silicon, Co at a substitutional site (Co_Si), charge -2, spin 3/2, about Td symmetry, nucleus: Si with 4 Si at 2.36 Å, 5.44 Å from the atom with the most spin, mean of 6 alike by PBEsol on HSE06 geometries (remark: sensitive to the k-mesh; the isotropic part lacks core polarization) -> ²⁹Si isotropic hyperfine coupling constant -0.31 MHz, A_dip(²⁹Si) (A∥ = A_iso + 2A_dip) -0.01 MHz